Calculated properties

| Formula | Symmetry | System | Method | Average DOS within approximately ±0.4 eV of the Fermi level [states/eV per atom] |
|---|---|---|---|---|
| Ga6Y2La | #162 | V_Ga (q = 0), supercell of 27 atoms | HSE06 hybrid DFT | 0.425 |
| Ti2NbBa3O9 | #164 | - | DFT (PBEsol) | 0.198 |